Formula; Symmetry; System; Method; E_f [eV/atom]
Ga3V; C2/m, no. 12; non-spin-polarized; r2SCAN meta-GGA; -0.12
CdIn2Te4; I-42m, no. 121; -; HSEsol; -0.47